NaLi5P2 [P3m1], (11-20) surface, 4.3 Å film; DFT (LDA) (remark: doubtful: it includes the strain energy of another functional's geometry); surface energy 0.58 J/m^2
rock-salt AgCl [Fm-3m], (001) surface, 13.6 Å film; PET-OMAD-S (machine-learned potential); surface energy 0.19 J/m^2
CdAl2SnSb4 [Cm], (010) surface, 6.7 Å film; DFT-PBEsol; surface energy 0.52 J/m^2
(0 1 0) monoclinic HfO2 surface, 7.7 Å film; SevenNet-0 (machine-learned potential); surface energy 2.31 J/m^2
(1 0 0) CsLaCdN2 surface [Cmc2_1, no. 36], 7.4 Å film; PET-MAD-S 1.6 (machine-learned potential); surface energy 0.77 J/m^2
(11-20) MgZn3S2Se2 surface [P3m1, no. 156], 4.0 Å film; PET-OMAD-S+D3(BJ) (machine-learned potential); surface energy 0.58 J/m^2
(11-20) In4GaAs4Sb surface [R3m, no. 160], 6.5 Å film; DFT-PBEsol; surface energy 0.57 J/m^2
(11-20) InBSb2 surface [P3m1, no. 156], 8.1 Å film; DFT-PBEsol; surface energy 0.20 J/m^2